Relaxed structures from a DFT study of the reaction Ga-O-H* + GaMe3 → Ga-O-GaMe2* + CH4 (next cycle's ligand exchange; following O-H* + GaMe3 → O-GaMe2* + CH4 and then O-GaMe2* + H2O → O-GaMe(OH)* + CH4 and then O-GaMe(OH)* + H2O → O-Ga(OH)2* + CH4; the grafted Ga is bonded to one O and one OH of the surface) on α-cristobalite SiO2(101) with 4.9 single silanols per nm²

They can include metastable forms, forms that only their symmetry keeps from distorting, and reference structures, such as a clean host or a free molecule. Many lattices were held, and may come from another functional. Learned potentials proposed many of the starting structures, and made any amorphous part.

A slab (2 C, 2 Ga, 22 H, 66 O and 32 Si atoms), relaxed in r2SCAN+rVV10 with the first 40 atoms held:
124
Lattice="12.8567 0 0 -2.0524 12.6918 0 0 0 27.5" pbc="T T F"
H 7.08 2.814 6
H 3.353 5.987 6
H -0.375 9.16 6
H 8.755 12.333 6
H 1.73 0.184 6.474
H 10.859 3.357 6.474
H 7.132 6.53 6.474
H 3.405 9.703 6.474
O 5.86 1.102 7.332
O 2.133 4.275 7.332
O 11.262 7.448 7.332
O 7.535 10.621 7.332
Si 6.589 2.542 7.355
Si 2.862 5.715 7.355
Si -0.866 8.888 7.355
Si 8.264 12.061 7.355
Si 2.254 0.294 7.843
O 9.266 0.518 7.774
Si 11.383 3.467 7.843
O 5.539 3.691 7.774
Si 7.656 6.64 7.843
O 1.812 6.864 7.774
Si 3.929 9.813 7.843
O 10.942 10.037 7.774
O 0 2.816 7.898
O 9.129 5.989 7.898
O 5.402 9.162 7.898
O 1.675 12.335 7.898
Si 5.232 0.017 8.345
O 2.383 1.84 8.29
Si 1.505 3.19 8.345
O 11.512 5.013 8.29
Si 10.634 6.363 8.345
O 7.785 8.186 8.29
Si 6.907 9.536 8.345
O 4.058 11.358 8.29
O 7.806 2.577 8.414
O 4.078 5.75 8.414
O 0.351 8.923 8.414
O 9.48 12.096 8.414
Si 1.647 8.064 8.841
Si 10.777 11.238 8.847
Si 9.106 1.719 8.855
O 10.409 2.675 8.867
Si 5.377 4.895 8.862
O 6.685 5.844 8.865
O 2.954 9.015 8.869
O -0.775 12.191 8.866
O 5.27 0.676 9.82
O 1.547 3.812 9.836
O 10.649 6.994 9.832
O 6.973 10.148 9.833
O 1.407 7.451 10.317
O 10.545 10.654 10.33
O 8.927 1.14 10.358
O 5.17 4.379 10.382
O 1.751 11.655 11.113
Si 4.581 0.374 11.247
O 5.555 8.425 11.234
O 0.077 2.164 11.252
Si 0.904 3.557 11.292
O 9.266 5.305 11.283
Si 10.019 6.739 11.294
Si 6.329 9.844 11.273
O -0.081 4.79 11.644
O 5.281 11.045 11.579
O 3.593 1.574 11.656
O 8.992 7.93 11.663
Si 1.941 7.685 11.818
Si 11.088 10.851 11.841
Si 9.416 1.33 11.892
Si 5.655 4.544 11.924
O 3.401 7.035 12.013
O -0.303 10.194 11.98
O 10.89 0.728 12.139
O 7.137 3.931 12.094
O 2.091 9.25 12.168
O -1.624 12.416 12.215
O 9.487 2.883 12.312
Si 1.228 10.625 12.267
O 5.758 0.328 12.375
Si 12.446 1.093 12.375
O 2.05 3.532 12.433
Si 8.676 4.281 12.4
O 5.745 6.086 12.414
O 11.203 6.766 12.397
Si 4.912 7.476 12.393
O 7.461 9.89 12.424
Si 5.052 12.202 12.667
O 8.366 0.494 12.821
Si 3.38 2.688 12.821
Si -0.332 5.921 12.774
Si 8.817 9.073 12.808
O 10.064 10.097 12.832
O 4.643 3.699 12.86
O 0.923 6.955 12.854
O 1.452 11.315 13.683
O 5.039 8.295 13.783
O -0.175 1.739 13.852
O 8.812 4.944 13.877
O 4.723 11.403 14.107
H 0.723 1.655 14.206
H 9.703 5.087 14.219
O -0.624 5.238 14.221
H 5.173 10.541 14.189
O 3.058 2.018 14.255
O 8.719 8.44 14.29
H -0.29 4.345 14.362
H 8.115 7.703 14.422
H 4.271 8.586 14.353
H 2.939 5.994 14.595
H 3.644 1.369 14.688
H -0.282 9.256 14.699
Ga 2.793 11.115 14.886
O 3.127 9.391 15.276
Ga 1.826 8.085 15.478
C 2.706 6.355 15.601
C 0.007 8.752 15.625
H -0.696 7.937 15.808
O 2.618 12.67 15.778
H 2.057 5.617 16.077
H 3.64 6.431 16.16
H 5.38 0.193 16.388
H -0.078 9.481 16.436

A slab (2 C, 2 Ga, 22 H, 66 O and 32 Si atoms), relaxed in r2SCAN+rVV10 with the first 40 atoms held:
124
Lattice="12.8567 0 0 -2.0524 12.6918 0 0 0 27.5" pbc="T T F"
H 7.08 2.814 6
H 3.353 5.987 6
H -0.375 9.16 6
H 8.755 12.333 6
H 1.73 0.184 6.474
H 10.859 3.357 6.474
H 7.132 6.53 6.474
H 3.405 9.703 6.474
O 5.86 1.102 7.332
O 2.133 4.275 7.332
O 11.262 7.448 7.332
O 7.535 10.621 7.332
Si 6.589 2.542 7.355
Si 2.862 5.715 7.355
Si -0.866 8.888 7.355
Si 8.264 12.061 7.355
Si 2.254 0.294 7.843
O 9.266 0.518 7.774
Si 11.383 3.467 7.843
O 5.539 3.691 7.774
Si 7.656 6.64 7.843
O 1.812 6.864 7.774
Si 3.929 9.813 7.843
O 10.942 10.037 7.774
O 0 2.816 7.898
O 9.129 5.989 7.898
O 5.402 9.162 7.898
O 1.675 12.335 7.898
Si 5.232 0.017 8.345
O 2.383 1.84 8.29
Si 1.505 3.19 8.345
O 11.512 5.013 8.29
Si 10.634 6.363 8.345
O 7.785 8.186 8.29
Si 6.907 9.536 8.345
O 4.058 11.358 8.29
O 7.806 2.577 8.414
O 4.078 5.75 8.414
O 0.351 8.923 8.414
O 9.48 12.096 8.414
Si 9.106 1.718 8.858
O 10.408 2.675 8.867
Si 5.378 4.892 8.855
O 6.682 5.848 8.865
Si 1.651 8.068 8.85
O 2.957 9.019 8.867
Si 10.777 11.237 8.852
O -0.775 12.191 8.867
O 5.232 0.676 9.82
O 1.525 3.825 9.826
O 10.664 6.997 9.827
O 6.944 10.187 9.82
O 1.455 7.496 10.349
O 10.552 10.648 10.338
O 8.927 1.144 10.364
O 5.188 4.33 10.358
O 0.088 2.143 11.249
O 9.247 5.299 11.243
O 5.514 8.471 11.19
O 1.752 11.659 11.18
Si 4.552 0.402 11.259
Si 0.869 3.564 11.273
Si 10.008 6.73 11.271
Si 6.286 9.893 11.255
O -0.157 4.77 11.61
O 8.968 7.918 11.614
O 5.238 11.074 11.61
O 3.553 1.599 11.661
Si 9.408 1.33 11.903
Si 5.665 4.52 11.896
Si 1.942 7.704 11.877
Si 11.069 10.832 11.863
O -0.315 10.204 12.032
O 7.145 3.919 12.124
O 3.422 7.101 12.108
O 10.88 0.734 12.162
O -1.665 12.395 12.247
O 9.496 2.887 12.316
O 5.785 6.083 12.301
O 2.05 9.258 12.299
O 5.753 0.411 12.358
Si 12.44 1.093 12.388
O 2.028 3.601 12.395
Si 8.69 4.284 12.386
O 11.171 6.768 12.398
Si 4.968 7.471 12.354
O 7.439 9.925 12.387
Si 1.209 10.654 12.352
Si 5.01 12.243 12.693
O 8.352 0.505 12.835
Si 3.339 2.739 12.81
O 4.628 3.725 12.842
Si -0.366 5.899 12.752
O 0.914 6.89 12.833
Si 8.756 9.052 12.753
O 10.034 10.04 12.829
O 1.403 11.388 13.748
O 8.906 4.992 13.842
O 5.182 8.23 13.784
O -0.161 1.759 13.852
O 4.604 11.503 14.136
H 0.754 1.72 14.176
O 2.972 2.121 14.247
H 9.807 4.941 14.193
O -0.705 5.2 14.185
H 6.064 8.152 14.175
O 8.398 8.344 14.175
H 8.745 7.455 14.322
H 4.913 10.592 14.291
H -0.289 4.35 14.372
H -0.226 8.866 14.501
H 3.603 1.55 14.755
H 2.957 6.323 14.868
Ga 2.683 11.47 15.03
O 4.616 0.493 15.586
C 0.063 8.842 15.556
Ga 1.98 8.493 15.72
C 2.942 6.805 15.85
O 3.048 9.961 15.874
H -0.512 8.048 16.039
H -0.208 9.804 15.997
H 3.971 6.964 16.171
H 5.187 0.749 16.314
H 2.444 6.12 16.541

A slab (2 C, 2 Ga, 22 H, 66 O and 32 Si atoms), relaxed in r2SCAN+rVV10 with the first 40 atoms held:
124
Lattice="12.8567 0 0 -2.0524 12.6918 0 0 0 27.5" pbc="T T F"
H 7.08 2.814 6
H 3.353 5.987 6
H -0.375 9.16 6
H 8.755 12.333 6
H 1.73 0.184 6.474
H 10.859 3.357 6.474
H 7.132 6.53 6.474
H 3.405 9.703 6.474
O 5.86 1.102 7.332
O 2.133 4.275 7.332
O 11.262 7.448 7.332
O 7.535 10.621 7.332
Si 6.589 2.542 7.355
Si 2.862 5.715 7.355
Si -0.866 8.888 7.355
Si 8.264 12.061 7.355
Si 2.254 0.294 7.843
O 9.266 0.518 7.774
Si 11.383 3.467 7.843
O 5.539 3.691 7.774
Si 7.656 6.64 7.843
O 1.812 6.864 7.774
Si 3.929 9.813 7.843
O 10.942 10.037 7.774
O 0 2.816 7.898
O 9.129 5.989 7.898
O 5.402 9.162 7.898
O 1.675 12.335 7.898
Si 5.232 0.017 8.345
O 2.383 1.84 8.29
Si 1.505 3.19 8.345
O 11.512 5.013 8.29
Si 10.634 6.363 8.345
O 7.785 8.186 8.29
Si 6.907 9.536 8.345
O 4.058 11.358 8.29
O 7.806 2.577 8.414
O 4.078 5.75 8.414
O 0.351 8.923 8.414
O 9.48 12.096 8.414
Si 1.647 8.065 8.841
Si 10.777 11.238 8.847
Si 9.107 1.719 8.854
O 10.408 2.675 8.867
Si 5.377 4.895 8.861
O 6.684 5.844 8.865
O 2.954 9.016 8.87
O -0.774 12.191 8.866
O 5.269 0.677 9.82
O 1.547 3.813 9.836
O 10.648 6.994 9.833
O 6.966 10.148 9.834
O 1.411 7.452 10.317
O 10.544 10.653 10.33
O 8.93 1.137 10.355
O 5.17 4.371 10.378
O 1.756 11.652 11.114
Si 4.58 0.376 11.246
O 5.548 8.432 11.246
O 0.079 2.164 11.252
Si 0.903 3.559 11.291
O 9.258 5.313 11.287
Si 10.017 6.744 11.295
Si 6.325 9.849 11.277
O -0.084 4.79 11.643
O 5.28 11.052 11.589
O 3.587 1.571 11.655
O 8.995 7.938 11.664
Si 1.945 7.683 11.819
Si 11.092 10.85 11.839
Si 9.424 1.334 11.888
Si 5.659 4.536 11.918
O 3.404 7.032 12.018
O -0.3 10.19 11.974
O 10.894 0.726 12.14
O 7.138 3.918 12.089
O 2.094 9.248 12.171
O -1.618 12.415 12.21
O 9.498 2.888 12.298
Si 1.23 10.622 12.266
O 5.757 0.336 12.375
Si 12.45 1.091 12.374
O 2.05 3.536 12.432
Si 8.676 4.278 12.398
O 5.753 6.08 12.399
O 11.202 6.767 12.398
Si 4.916 7.466 12.399
O 7.461 9.899 12.424
Si 5.055 12.217 12.67
O 8.369 0.507 12.82
Si 3.379 2.688 12.82
Si -0.333 5.921 12.773
Si 8.817 9.081 12.809
O 10.069 10.099 12.834
O 4.644 3.696 12.856
O 0.923 6.952 12.85
O 1.45 11.314 13.682
O 5.055 8.252 13.805
O -0.169 1.733 13.852
O 8.802 4.928 13.88
O 4.723 11.438 14.12
H 0.731 1.653 14.202
H 9.689 5.098 14.219
O -0.623 5.242 14.222
H 5.197 10.595 14.24
O 3.055 2.022 14.255
O 8.714 8.455 14.294
H -0.279 4.354 14.371
H 8.049 7.776 14.447
H 4.291 8.583 14.356
H -0.382 8.959 14.609
H 3.641 1.376 14.693
H 2.802 5.947 14.662
Ga 2.791 11.129 14.885
O 3.15 9.412 15.281
Ga 1.832 8.128 15.5
C 0.023 8.83 15.618
C 2.687 6.388 15.656
O 2.595 12.683 15.777
H 3.679 6.485 16.103
H 0 9.805 16.11
H -0.631 8.14 16.155
H 2.084 5.704 16.256
H 5.346 0.209 16.399

A slab (2 C, 2 Ga, 22 H, 66 O and 32 Si atoms), relaxed in r2SCAN+rVV10 with the first 40 atoms held:
124
Lattice="12.8567 0 0 -2.0524 12.6918 0 0 0 27.5" pbc="T T F"
H 7.08 2.814 6
H 3.353 5.987 6
H -0.375 9.16 6
H 8.755 12.333 6
H 1.73 0.184 6.474
H 10.859 3.357 6.474
H 7.132 6.53 6.474
H 3.405 9.703 6.474
O 5.86 1.102 7.332
O 2.133 4.275 7.332
O 11.262 7.448 7.332
O 7.535 10.621 7.332
Si 6.589 2.542 7.355
Si 2.862 5.715 7.355
Si -0.866 8.888 7.355
Si 8.264 12.061 7.355
Si 2.254 0.294 7.843
O 9.266 0.518 7.774
Si 11.383 3.467 7.843
O 5.539 3.691 7.774
Si 7.656 6.64 7.843
O 1.812 6.864 7.774
Si 3.929 9.813 7.843
O 10.942 10.037 7.774
O 0 2.816 7.898
O 9.129 5.989 7.898
O 5.402 9.162 7.898
O 1.675 12.335 7.898
Si 5.232 0.017 8.345
O 2.383 1.84 8.29
Si 1.505 3.19 8.345
O 11.512 5.013 8.29
Si 10.634 6.363 8.345
O 7.785 8.186 8.29
Si 6.907 9.536 8.345
O 4.058 11.358 8.29
O 7.806 2.577 8.414
O 4.078 5.75 8.414
O 0.351 8.923 8.414
O 9.48 12.096 8.414
Si 1.645 8.064 8.848
Si 9.108 1.72 8.854
O 10.408 2.676 8.868
Si 5.378 4.896 8.86
O 6.684 5.847 8.865
O 2.956 9.013 8.869
Si 10.781 11.238 8.852
O -0.774 12.195 8.865
O 5.232 0.662 9.825
O 1.537 3.833 9.822
O 10.644 7 9.828
O 6.972 10.147 9.835
O 1.398 7.474 10.33
O 10.583 10.657 10.343
O 8.928 1.147 10.362
O 5.187 4.377 10.381
O 0.073 2.16 11.221
O 1.766 11.661 11.248
Si 4.562 0.402 11.27
Si 0.863 3.574 11.26
O 9.202 5.331 11.255
Si 9.986 6.753 11.275
O 5.513 8.47 11.251
Si 6.318 9.874 11.276
O -0.165 4.776 11.588
O 8.969 7.956 11.628
O 5.286 11.093 11.563
O 3.568 1.607 11.655
Si 9.416 1.357 11.895
Si 5.634 4.557 11.931
Si 1.898 7.672 11.853
Si 11.092 10.866 11.869
O 3.369 7.019 12.017
O -0.304 10.226 12.082
O 10.885 0.762 12.164
O 7.112 3.949 12.165
O 2.06 9.226 12.242
O -1.639 12.435 12.233
O 9.474 2.915 12.299
O 5.78 0.414 12.355
Si 12.447 1.12 12.375
O 2.008 3.588 12.396
Si 8.663 4.309 12.397
O 5.726 6.108 12.403
O 11.151 6.759 12.395
Si 4.873 7.481 12.366
O 7.439 9.902 12.435
Si 1.236 10.619 12.396
Si 5.048 12.247 12.649
Si -0.392 5.887 12.746
O 8.366 0.531 12.835
Si 3.323 2.732 12.81
O 0.881 6.885 12.837
Si 8.8 9.078 12.795
O 10.029 10.121 12.829
O 4.601 3.732 12.854
O 4.97 8.352 13.748
O -0.155 1.798 13.835
O 1.466 11.262 13.833
O 8.864 4.988 13.865
O 4.668 11.469 14.079
H 0.757 1.746 14.167
O 2.978 2.085 14.239
H 9.778 5.065 14.176
O -0.733 5.154 14.16
H 5.001 10.56 14.197
H -0.378 4.266 14.293
H 8.391 7.482 14.301
O 8.695 8.394 14.255
H 4.399 8.155 14.498
H 3.66 1.51 14.706
Ga 2.821 11.611 14.984
H 6.48 4.059 15.286
O 4.833 0.658 15.417
H 4.79 3.747 15.742
H 8.474 0.547 15.766
Ga 6.222 1.666 16.049
C 5.83 3.569 16.017
O 3.293 10.203 16.013
H 2.543 9.792 16.452
C 7.779 0.638 16.606
H 5.439 12.324 16.919
H 6.036 4.018 16.992
H 8.306 1.134 17.423
